Simulation summary

MnBiS2Cl (space group C2/m), +2% (001) biaxial strain / SevenNet-0 (machine-learned potential) / energy relative to the unstrained cell: 3.846 meV/atom / mean in-plane stress, positive in tension: 1.300 GPa
RuCo5 (space group Amm2), -1.5% biaxial strain in the (100) plane / SevenNet-l3i5 (machine-learned potential) / energy relative to the unstrained cell: 6.584 meV/atom / mean in-plane stress, positive in tension: -6.281 GPa
ordered Si0.5Ge0.5C7 (space group Imm2), -1.5% (001) biaxial strain / DFT (PBE) (remark: doubtful) / energy relative to the unstrained cell: 8.265 meV/atom
NbSnS2Se2 (space group P2/m), -2.4% (100) biaxial strain / DFT-LDA (remark: doubtful) / energy relative to the unstrained cell: 9.068 meV/atom
ordered W0.5Mo0.5N (space group Pmm2), uniaxially strained by +0.75% along [100] / SevenNet-0 (machine-learned potential) / energy relative to the unstrained cell: 0.508 meV/atom / uniaxial stress, positive in tension: 2.071 GPa
PdPt3Si4 (space group Amm2), +2% strain along the [010] axis, no transverse cell relaxation / DFT (PBEsol) / energy relative to the unstrained cell: 4.146 meV/atom / uniaxial stress, positive in tension: 4.502 GPa
BiSbSeTe2 (space group R3m), +2.4% uniaxial strain along [0001] / PBE+D3(BJ) / energy relative to the unstrained cell: 1.618 meV/atom / uniaxial stress, positive in tension: 0.771 GPa
NaZn2Ge2 (space group I4/mmm), uniaxially strained by -1% along [001] / MACE-MPA-0 (machine-learned potential) / energy relative to the unstrained cell: 0.347 meV/atom / uniaxial stress, positive in tension: -0.560 GPa